Computed values

We ran r²SCAN+rVV10 shifted to the HSE06 gap on C₆H₁₈F₄GeP₂ [P2₁/c, monoclinic] and found that its E_onset (direct absorption, α = 1/μm) is 6.98 eV, its computed absorption edge offset above E_g is 0.13 eV, its E_onset (direct absorption, α = 10/μm) is 7.09 eV, its α_dir(589 nm) is 0.00 per μm and its theoretical maximum power conversion efficiency of a 0.5 μm thick solar cell from direct absorption is 0.0 %. When Y4P2SeS [P2/m] is calculated with r2SCAN meta-GGA, the mean Bader charge on yttrium atoms is 1.80 e, the mean Bader charge on phosphorus atoms is -2.04 e, the mean Bader charge on selenium atoms is -1.52 e and the mean Bader charge on sulfur atoms is -1.58 e. We ran r²SCAN+rVV10 on Ba2SiSe2S2 [P21/m] and found that its modulus of rigidity (G) is 16.0 GPa, its tensile modulus is 41.2 GPa, its Poisson coefficient is 0.28, its density is 4.44 g/cc, its bulk modulus is 30.4 GPa and its Ranganathan–Ostoja-Starzewski anisotropy index is 2.1. We ran r2SCAN meta-GGA on cubic Laves phase ScFe₂ and found that its ⟨V_Bader⟩(Sc) is 11.1 Å³ and its ⟨V_Bader⟩(Fe) is 16.2 Å³. When Y₂Cu₂Ga₃ [C2/m, monoclinic] is calculated with r2SCAN meta-GGA, the formation energy from the elements is -0.51 eV atom⁻¹. When Sr₂PtAgSn₂ [Pmc2₁, orthorhombic] is calculated with r2SCAN meta-GGA, the Sn 5p electron count per atom (filled states) is 3.4 and the Sn 5p-band center vs. E_F (occupied states) is -2.21 eV. We ran r2SCAN meta-GGA on Ta₂Cr₄Al₃C₃ [C2/c, monoclinic] and found that its principal EFG component V_zz at the Ta site is -2.36 ×10²¹ V/m², its η_Q(Ta) is 0.58, its unsigned quadrupole coupling constant (QCC) of Ta is 181 MHz and its frequency of the uppermost Ta NQR line is 37.4 MHz. When TlCuSc₂S₄ [Cmcm, orthorhombic] is calculated with r²SCAN shifted to the HSE06 gap, the computed absorption edge offset above E_g is 0.56 eV, the E_onset (direct absorption, α = 10/μm) is 2.82 eV, the α_dir(589 nm) is 2.4 per μm and the theoretical maximum power conversion efficiency of a 0.5 μm thick solar cell from direct absorption is 18.2 %. We ran r2SCAN meta-GGA on CaAlSn2 [I4/mmm] and found that its volume per atom is 26.3 Å³/atom. We ran r2SCAN meta-GGA on NiPtCu [I4mm, tetragonal] and found that its computed E_g (with SOC) is 0.00 eV. When Mg₅Zn₂Al [P6₃/mmc, hexagonal] is calculated with r2SCAN meta-GGA, the density is 2.82 g/cc. We ran r²SCAN+rVV10 on CuSO₄·5H₂O [P1̄, triclinic] and found that its hole mass 19° off the ab-plane normal is 15 m_e. When C₉H₇BrN₂O₄ [P2₁, monoclinic] is calculated with r²SCAN+rVV10, the energy above the convex hull is 386 meV/atom, the atomization energy per atom is 4.93 eV atom⁻¹ and the density is 1.96 g/cc. We ran r²SCAN+rVV10 shifted to the HSE06 gap on HgThCl₆ [R3̄, rhombohedral] and found that its long-wavelength index of refraction is 1.92, its high-frequency relative permittivity is 3.70, its n at 589 nm is 1.97, its birefringence in the long-wavelength limit is 0.004, its 589 nm birefringence is 0.005 and its V-number is 25. We ran r2SCAN meta-GGA on Co3B [I-4] and found that its Co–B nearest-neighbor distance is 2.10 Å. We ran r2SCAN meta-GGA on Li3Ce3PuS8 [R-3m] and found that its formation energy from the elements is -2.00 eV atom⁻¹. When CeYC₂Br₂ [Cm, monoclinic] is calculated with r²SCAN+rVV10, the Br 4p-band center vs. E_F (occupied states) is -4.26 eV. When K₂HgBr₂F₂ [I4/mmm, tetragonal] is calculated with r²SCAN+rVV10 shifted to the HSE06 gap, the n(E ⊥ c) at 589 nm is 1.72 and the refractive index n_c at 589 nm is 1.91. We ran r2SCAN meta-GGA on Hf₂Fe₃Ir [P6₃/mmc, hexagonal] and found that its formation energy from the elements is -0.44 eV atom⁻¹. When Sr₃CuAu [C2/m, monoclinic] is calculated with r2SCAN meta-GGA, the CIELAB lightness L* is 84, the a* value is -1, the b* coordinate in CIELAB colour space is 8 and the chroma C* is 9. We ran r2SCAN meta-GGA on Sr₂Ni₅Zn₁₂ [R3̄m, rhombohedral] and found that its Ni 3d electron count per atom (filled states) is 9.1, its Ni 3d-band center vs. E_F (occupied states) is -1.68 eV, its Zn 3d electron count per atom (filled states) is 10 and its Zn 3d-band center vs. E_F (occupied states) is -7.51 eV. When GaPoBr [Pnnm, orthorhombic] is calculated with r²SCAN+rVV10, the principal EFG component V_zz at the Ga site is -1.67 ×10²¹ V/m², the η_Q(Ga) is 0.11, the unsigned quadrupole coupling constant (QCC) of Ga is 6.92 MHz, the frequency of the uppermost Ga NQR line is 3.47 MHz, the principal EFG component V_zz at the Po site is -30.3 ×10²¹ V/m² and the η_Q(Po) is 0.28. We ran r2SCAN meta-GGA on BaMg2CrN4 [Pmn21] and found that its bulk modulus B_0 is 104 GPa. When PdRhO₄ [P2₁/c, monoclinic] is calculated with r2SCAN meta-GGA, the ⟨V_Bader⟩(Pd) is 10.9 Å³, the ⟨V_Bader⟩(Rh) is 10.6 Å³ and the ⟨V_Bader⟩(O) is 10.2 Å³. When TiNiRhGe [I4̄m2, tetragonal] is calculated with r2SCAN meta-GGA (remark: metallic, and in good metals electrons carry most of the heat), the Pugh's ductility index (B/G) is 3.33, the longitudinal speed of sound is 5.66 km s⁻¹, the shear sound velocity is 2.62 km s⁻¹, the Debye sound velocity v_D is 2.95 km s⁻¹, the Debye temperature θ_D is 370 K and the amorphous limit of the lattice thermal conductivity is 1.1 W m-1 K-1. We ran r2SCAN meta-GGA on La₃CrAl₃Ge₂ [P6̄2m, hexagonal] and found that its formation energy from the elements is -0.64 eV atom⁻¹. We ran HSE06 hybrid DFT on Fe2PdPt [Cmmm] and found that its computed E_g is 0.00 eV. We ran r2SCAN meta-GGA on GdHoO₂Se [P3m1, trigonal] and found that its ⟨V_Bader⟩(Gd) is 15.3 Å³, its ⟨V_Bader⟩(Ho) is 14.1 Å³, its ⟨V_Bader⟩(O) is 14.2 Å³ and its ⟨V_Bader⟩(Se) is 29.6 Å³. When Cs₂Mg₂SbAs [P4mm, tetragonal] is calculated with r²SCAN+SOC, the r2SCAN gap with SOC is 1.14 eV. When Sc₂WAl₃ [P6₃/mmc, hexagonal] is calculated with r2SCAN meta-GGA, the principal EFG component V_zz at the Sc site is 4.73 ×10²¹ V/m², the η_Q(Sc) is 0.00, the unsigned quadrupole coupling constant (QCC) of Sc is 25.2 MHz, the frequency of the uppermost Sc NQR line is 5.39 MHz, the principal EFG component V_zz at the W site is -2.94 ×10²¹ V/m² and the η_Q(W) is 0.00. We ran r²SCAN+rVV10 on C₂H₁₂Cl₆N₆Sn [C2/c, monoclinic] and found that its Sn 5s electron count per atom (filled states) is 1.1, its centre of gravity of the occupied Sn 5s states with respect to the top of the valence band is -8.02 eV, its Sn 5p electron count per atom (filled states) is 1.1, its centre of gravity of the occupied Sn 5p states with respect to the top of the valence band is -3.29 eV, its C 2p electron count per atom (filled states) is 1.8 and its centre of gravity of the occupied C 2p states with respect to the top of the valence band is -6.05 eV. We ran r²SCAN+SOC on K₂CoO₃ [Cmcm, orthorhombic] and found that its MCA constant is 0.16 MJ/m³ and its magnetocrystalline energy is 0.090 meV per magnetic atom.